* ordered Ge0.5Si2.5N4 (R-3m), neutral Si monovacancy (V_{Si}) (4-fold site), periodic cell with 28 atoms: r2SCAN net spin magnetic moment per cell 2 Bohr magnetons, largest atomic spin magnetic moment 0.514 Bohr magnetons
* SnGa3 (Cm): PET-OMat-S (machine-learned potential) ΔE_f 0.04 eV/atom
* SnCdP2 (P3m1), (11-20) surface, 4.1 Å thin film: PBEsol surface energy 0.44 J/m²
* AlAs, (1 1 0) surface, 4.1 Å thin film: PET-OMat-S (machine-learned potential) surface energy 0.58 J/m²
* ordered AlAs0.5Sb0.5 (Pmm2): PET-OMat-S (machine-learned potential) B_0 56 GPa
* AlN, (10-10) surface, 5.4 Å thin film: PET-OMAD-S (machine-learned potential) surface energy 2.12 J/m²
* ordered W0.75Mo0.25S2 (Cm), isolated sheet, N = 2 layers: LDA (remark: doubtful) E_vac − E_CBM 4.25 eV
* beta-Si3N4, Al substitutional on Si (Al_{Si}), substitution level 1/12: PBE (remark: doubtful: the moment doesn't fit the electron count, so bands are partly filled on this k-mesh) net spin magnetic moment per cell 0.778 Bohr magnetons, largest atomic spin magnetic moment 0.135 Bohr magnetons